(CH₃)₃CN* on Mo(321), 1.67 nm² cell / optB88-vdW//rev-vdW-DF2 (remark: not checked against measurements) / adlayer energy of formation normalized per adsorbate, 4.2 adsorbates per nm², reference gases CH₄, NH₃ and H₂: 1.12 eV
Ir(111) (clean surface), surface Ir atom (bonded to H and 9 Ir; 0.1 Å above the adsorbate-free surface's top heavy atom) beside reacted HI (split into I (on Ir) and H (on Ir)), coverage 0.98 per nm² / r²SCAN on r²SCAN+rVV10 geometries (remark: other products may be lower) / ground-state q_Bader(Ir): -0.02 e / QTAIM charge of Ir in the presence of the core hole, including the hole's charge: -0.21 e
a-SrTiO₃, reaction Sr-O + H2O → Sr-OH + H-O of one molecule with one Sr-O bond, at one 2.41 Å bond picked for a low product, with the attacked Sr bonded to 7 O, and the leaving O to 1 Ti and 3 Sr at angles of 98°, 112° and 116° to the bond / rev-vdW-DF2 on r²SCAN+rVV10 geometries (remark: the same calculation in r2SCAN+rVV10 missed its lab check on reaction energies; a learned potential made the glass; other bonds change too; the search is unsure in glasses with a metal; the attacked bond doesn't fully break) / energy change on reaction, starting from the free gas and the gas-free glass (negative when favoured): -0.91 eV
polar o-HfO₂ with 6.25% of the cations replaced by Ti, (111) film at +1% biaxial strain, one quasi-random Hf30Ti2O64 cell, uniform polarization reversal through the tetragonal structure / PBEsol (remark: the same calculation in r2SCAN+rVV10 missed its lab check; the tetragonal structure is distorted; real films switch at far lower fields) / theoretical intrinsic coercivity from the steepest slope of the polarization-reversal path, forward: 14.1 MV/cm / ideal coercive field from the steepest point of the switching energy profile, backward: 21.5 MV/cm
gas-phase reaction Ru(EtCp)(dmpd) + Si(NH2)4 → Ru(NHSi(NH2)3)(EtCp) + Hdmpd, second reactant: a molecular model of an amino group; surface modeled: silicon nitride; Hdmpd: 2,4-dimethyl-1,3-pentadiene, dmpd: 2,4-dimethylpentadienyl / ωB97X-D3(BJ) / newly formed H–C bond distance in product 2: 1.10 angstrom / Mayer bond order of the new H-C bond in the second product: 0.96
the gas-phase reaction SbH2(OEt) → SbH3 + MeCHO / ωB97M(2)//PBE0-D3(BJ) (remark: not checked against measurements) / enthalpy of reaction at 298 K: 65.8 kJ mol⁻¹
tetragonal (P4mm) BaTiO₃(001) sandwiched between short-circuited Au(001) electrodes, 17 cation planes thick, ending in BaO, fcc Au strained to fit the film, abrupt single-domain model / r²SCAN+rVV10 (remark: not checked against measurements) / electric field in the film perpendicular to the interfaces (positive in the polarisation direction): -1.5 MV/cm
a free-standing (-111) film of 5 cation layers cut from monoclinic (P21/c) HfO2, with 1 × (O replaced by 2 Cl) on each face per 44 Å² cell / r²SCAN+rVV10 (remark: the same calculation in HSE06 missed its lab check; the k-mesh can miss a band edge) / E_vac − E_VBM(bulk) averaged over both surfaces: 8.05 eV
CF₂ on the (111) surface of copper / RPBE//rev-vdW-DF2 (remark: the same calculation in rev-vdW-DF2 missed its lab check) / formation energy E_f with respect to gaseous HF, CH₄ and H₂: 3.87 eV
amorphous mixed oxide of indium, gallium and zinc in the atomic proportions 2:1:2, O atom (bonded to 2 In and 2 Zn at 1.98 to 2.23 Å), defect-free, quenched sample 2 / HSE06 on r²SCAN geometries (remark: such values missed their lab check; a learned potential made the glass) / C_Q(¹⁷O): -2.00 MHz
Al₀.₈₃Sc₀.₁₇N (wurtzite), Ga content 8.33% of cation sites, stress-free, one quasi-random Al36Sc8Ga4N48 cell, uniform polarization reversal through the layered hexagonal structure / LDA / spontaneous polarization Ps (half the switched charge along c): 125.0 μC/cm2
tetragonal rutile tin(IV) oxide, Zn incorporated on the Sn sublattice / DD-RSH-CAM / photoluminescence linewidth at 300 K for recombination of a conduction-band electron with the defect in charge state 0: 0.71 eV
hydroxylated α-cristobalite SiO₂(101) (single silanols, 4.9 OH/nm²), C atom (in C6H17N3Sn; bonded to 3 H and N; one of 5 alike) of the adsorbed product of the step O-Sn(NMe2)3* + H → O-Sn(NMe2)2(NMeCH2)* + H2 (earlier: Sn(NMe2)4 binds at O-H and loses NMe2 as HNMe2), coverage 0.61 per nm² / PBEsol ΔSCF on r²SCAN+rVV10 geometries (remark: its lab check passed, but had no case like this; the product may have lower forms) / binding energy Eb of the carbon 1s level with respect to the vacuum level of the surface without adsorbates (calibrated to one measured line): 291.34 eV
Si(100)-(2×1) surface with every surface dimer terminated by one Br per atom, etch step (*Si)2(*SiBr)SiBr + Br2(g) → (*Si)2SiBr2 + *SiBr2 (Br2 breaking the Si-Si dimer bond), 1.18 nm² cell / RPBE//r²SCAN+rVV10 (remark: r2SCAN+rVV10 missed its lab check on barriers; a ligand bridges two atoms, which the equation doesn't show; a lower path may exist) / energy barrier for the back reaction: -0.10 eV
orthorhombic NaBa₂O (Cmme), r2SCAN structure, axes a < c < b / r²SCAN+SOC + Boltzmann transport with a constant relaxation time (remark: the same calculation in r2SCAN missed its lab check on Hall coefficients for a constant mean free path; without dispersion, so weakly bound layers or chains may lie too far apart) / weak-field ordinary Hall coefficient at 295 K with the magnetic field along the a axis: 5.81 ×10⁻¹⁰ m³/C / ordinary Hall effect (OHE) coefficient in a weak b-axis magnetic field at 295 K (negative for electrons): -6.81 ×10⁻¹⁰ m³/C / low-field ordinary RH (295 K, H ∥ c): -6.46 ×10⁻¹⁰ m³/C / ordinary RH at 295 K (low-field limit, directional average, negative if electron-like): -2.49 ×10⁻¹⁰ m³/C
amorphous In-Ga oxide (In:Ga = 1:5), Ga atom (neighbours O at 1.83, 1.83 and 1.85 Å; nearest metal Ga at 2.84 Å; 1.91 Å from the defect) with the most spin in its sphere at an O vacancy (charge +1; the missing O was bonded to 4 Ga; nearest metals Ga at 1.9 Å, Ga at 2.2 Å, Ga at 2.3 Å, Ga at 2.4 Å and Ga at 3.5 Å) / LAK on r²SCAN geometries (remark: not checked against measurements; a learned potential made the glass; it may ionize in a larger cell; the isotropic part lacks core polarization; this form is never the stable one in HSE06) / ⁶⁹Ga Fermi-contact hyperfine constant: 1980 MHz / smallest-magnitude ⁶⁹Ga A-tensor principal value: 1913 MHz / gallium-69 principal hyperfine parameter A of intermediate magnitude: 1915 MHz / principal ⁶⁹Ga hyperfine coupling constant of largest magnitude: 2111 MHz